First-principles data

1. (H3O)AlF4 (P21, monoclinic): r2SCAN+rVV10 mass per unit volume 2.41 g/cm³, ΔE vs. competing phases 13 meV atom⁻¹, cohesive energy per atom 4.39 eV atom⁻¹
2. Rb2PtS2 (Immm, orthorhombic): DFT (PBE) mass per unit volume 5.24 g/cm³, ΔE vs. competing phases -74 meV atom⁻¹, cohesive energy per atom 3.56 eV atom⁻¹